According to PBEsol, Fr2AgAuS2 in C2/m (remark: doubtful: two programs disagree under PBEsol) has a volume of 34.4 Å³ per atom. At the AM05 level, GaAsS4 in I-4, no. 82 (at 1.5 GPa) shows a volume of 22.6 Å³ per atom.